## SrAgZn2 in Pmn21
r²SCAN results
plasma frequency ωp: 4.89 eV
rms Fermi velocity ⟨v_F²⟩^(1/2): 7.03 ×10⁵ m/s
ρ0 × λ: 15.9 ×10⁻¹⁶ Ω m²
smallest intraband plasma frequency: 2.49 eV
Drude plasma energy (maximum over directions): 5.92 eV
resistivity–mean free path product along the best axis: 11.4 ×10⁻¹⁶ Ω m²

## TiNbZnSn in Pmmm
r²SCAN results
plasma frequency ωp: 4.63 eV
rms Fermi velocity ⟨v_F²⟩^(1/2): 5.50 ×10⁵ m/s
ρ0 × λ: 13.2 ×10⁻¹⁶ Ω m²
smallest intraband plasma frequency: 4.36 eV
Drude plasma energy (maximum over directions): 4.79 eV
resistivity–mean free path product along the best axis: 12.7 ×10⁻¹⁶ Ω m²

## B33 HfPt in Cmcm
r²SCAN results
plasma frequency ωp: 4.02 eV
rms Fermi velocity ⟨v_F²⟩^(1/2): 5.43 ×10⁵ m/s
ρ0 × λ: 17.4 ×10⁻¹⁶ Ω m²
smallest intraband plasma frequency: 3.44 eV
Drude plasma energy (maximum over directions): 4.77 eV
resistivity–mean free path product along the best axis: 13.1 ×10⁻¹⁶ Ω m²

## Y6MnBi2 in P-62m, No. 189
r2SCAN+rVV10 results
plasma frequency ωp: 1.62 eV
rms Fermi velocity ⟨v_F²⟩^(1/2): 3.16 ×10⁵ m/s
ρ0 × λ: 60.4 ×10⁻¹⁶ Ω m²
smallest intraband plasma frequency: 1.22 eV
Drude plasma energy (maximum over directions): 2.22 eV
resistivity–mean free path product along the best axis: 32.5 ×10⁻¹⁶ Ω m²

## La3Pd3Ga in C2/m, No. 12
r²SCAN results
plasma frequency ωp: 2.72 eV
rms Fermi velocity ⟨v_F²⟩^(1/2): 2.91 ×10⁵ m/s
ρ0 × λ: 21.0 ×10⁻¹⁶ Ω m²
smallest intraband plasma frequency: 2.24 eV
Drude plasma energy (maximum over directions): 3.16 eV
resistivity–mean free path product along the best axis: 16.0 ×10⁻¹⁶ Ω m²

## ZrIrPtIn in I-4m2
r²SCAN results
plasma frequency ωp: 2.08 eV
rms Fermi velocity ⟨v_F²⟩^(1/2): 5.21 ×10⁵ m/s
ρ0 × λ: 62.1 ×10⁻¹⁶ Ω m²
smallest intraband plasma frequency: 1.78 eV
Drude plasma energy (maximum over directions): 2.57 eV
resistivity–mean free path product along the best axis: 43.2 ×10⁻¹⁶ Ω m²

## La4Zn2N in C2/m, No. 12
r²SCAN results
plasma frequency ωp: 2.86 eV
rms Fermi velocity ⟨v_F²⟩^(1/2): 3.31 ×10⁵ m/s
ρ0 × λ: 21.0 ×10⁻¹⁶ Ω m²
smallest intraband plasma frequency: 2.41 eV
Drude plasma energy (maximum over directions): 3.45 eV
resistivity–mean free path product along the best axis: 15.0 ×10⁻¹⁶ Ω m²

## LiEu2Pd4Si3 in P-4m2, No. 115
r²SCAN results
plasma frequency ωp: 3.22 eV
rms Fermi velocity ⟨v_F²⟩^(1/2): 3.15 ×10⁵ m/s
ρ0 × λ: 16.1 ×10⁻¹⁶ Ω m²
smallest intraband plasma frequency: 2.47 eV
Drude plasma energy (maximum over directions): 3.54 eV
resistivity–mean free path product along the best axis: 13.4 ×10⁻¹⁶ Ω m²

## CrV3Se8 in R-3m, No. 166
r2SCAN+rVV10 results
plasma frequency ωp: 2.26 eV
rms Fermi velocity ⟨v_F²⟩^(1/2): 2.63 ×10⁵ m/s
ρ0 × λ: 31.7 ×10⁻¹⁶ Ω m²
smallest intraband plasma frequency: 0.79 eV
Drude plasma energy (maximum over directions): 2.71 eV
resistivity–mean free path product along the best axis: 22.9 ×10⁻¹⁶ Ω m²

## Sc3CoIn3Sn2 in P-62m
r²SCAN results
plasma frequency ωp: 2.54 eV
rms Fermi velocity ⟨v_F²⟩^(1/2): 4.13 ×10⁵ m/s
ρ0 × λ: 33.0 ×10⁻¹⁶ Ω m²
smallest intraband plasma frequency: 2.14 eV
Drude plasma energy (maximum over directions): 2.72 eV
resistivity–mean free path product along the best axis: 29.6 ×10⁻¹⁶ Ω m²

## palladium diselenide in Pnnm, No. 58
r²SCAN results
plasma frequency ωp: 4.41 eV
rms Fermi velocity ⟨v_F²⟩^(1/2): 5.26 ×10⁵ m/s
ρ0 × λ: 14.8 ×10⁻¹⁶ Ω m²
smallest intraband plasma frequency: 4.08 eV
Drude plasma energy (maximum over directions): 4.62 eV
resistivity–mean free path product along the best axis: 13.2 ×10⁻¹⁶ Ω m²

## Hf2TaNi in P4/mmm
r²SCAN results
plasma frequency ωp: 3.65 eV
rms Fermi velocity ⟨v_F²⟩^(1/2): 3.68 ×10⁵ m/s
ρ0 × λ: 15.3 ×10⁻¹⁶ Ω m²
smallest intraband plasma frequency: 2.85 eV
Drude plasma energy (maximum over directions): 3.99 eV
resistivity–mean free path product along the best axis: 13.2 ×10⁻¹⁶ Ω m²

## Cu2AuAlSe4 in I-42m, No. 121
r²SCAN results
plasma frequency ωp: 2.94 eV
rms Fermi velocity ⟨v_F²⟩^(1/2): 2.95 ×10⁵ m/s
ρ0 × λ: 19.9 ×10⁻¹⁶ Ω m²
smallest intraband plasma frequency: 2.90 eV
Drude plasma energy (maximum over directions): 2.95 eV
resistivity–mean free path product along the best axis: 19.2 ×10⁻¹⁶ Ω m²

## TiSn2 in Fddd, No. 70
r²SCAN results
plasma frequency ωp: 3.25 eV
rms Fermi velocity ⟨v_F²⟩^(1/2): 3.65 ×10⁵ m/s
ρ0 × λ: 18.9 ×10⁻¹⁶ Ω m²
smallest intraband plasma frequency: 2.50 eV
Drude plasma energy (maximum over directions): 3.70 eV
resistivity–mean free path product along the best axis: 14.1 ×10⁻¹⁶ Ω m²

## PtV2Te6 in C2/m
r2SCAN+rVV10 results
plasma frequency ωp: 1.27 eV
rms Fermi velocity ⟨v_F²⟩^(1/2): 2.59 ×10⁵ m/s
ρ0 × λ: 86.2 ×10⁻¹⁶ Ω m²
smallest intraband plasma frequency: 0.73 eV
Drude plasma energy (maximum over directions): 1.50 eV
resistivity–mean free path product along the best axis: 61.0 ×10⁻¹⁶ Ω m²

## ScZrZnAl in P4mm, No. 99
r²SCAN results
plasma frequency ωp: 2.19 eV
rms Fermi velocity ⟨v_F²⟩^(1/2): 3.43 ×10⁵ m/s
ρ0 × λ: 38.7 ×10⁻¹⁶ Ω m²
smallest intraband plasma frequency: 1.75 eV
Drude plasma energy (maximum over directions): 2.38 eV
resistivity–mean free path product along the best axis: 33.6 ×10⁻¹⁶ Ω m²